Calculated properties

Ga4Ca2Sr (Immm) by r²SCAN → unit-cell parameter a 4.249 Å, unit cell dimension b 4.625 Å, c 18.61 Å, density 4.055 g/cm3, ⟨dNN⟩ 2.832 Å
zinc-blende CdSe (F-43m), +3% uniaxial strain along [110], other dimensions held by SevenNet-l3i5 (machine-learned potential) (remark: without LO-TO splitting) → highest-frequency Γ mode without LO–TO splitting 155 cm^-1; vs lab value: unstrained CdSe (zincblende, F-43m): zone-centre TO phonon 169 cm⁻¹ (300 K)